First-principles data

compound  space group  method  remark  E<sub>f</sub> [eV/atom]
Mg<sub>2</sub>ZrSiO<sub>6</sub>  No. 146  RPBE  doubtful: it includes the strain energy of another functional's geometry  -2.6
NbTiCr<sub>2</sub>N<sub>2</sub> (niobium titanium chromium nitride)  No. 99  RPBE  doubtful: it includes the strain energy of another functional's geometry  -0.8
intermetallic Mg<sub>2</sub>Ag<sub>3</sub>In<sub>3</sub>  No. 187  PET-OMat-S (machine-learned potential)  -  -0.1
ScLuAl2O6  I-42m  r²SCAN  -  -3.5